Computed values

Compound; Symmetry; Functional; Remark; Enthalpy of mixing ΔH_mix from the R3 end members NaCa₂AgBr₆ and NaBa₂AgBr₆ [meV per atom]
NaBaCaAgBr6; R3; PET-OMat-S (machine-learned potential); doubtful: the cell and its end members may not have kept one structure; 4.409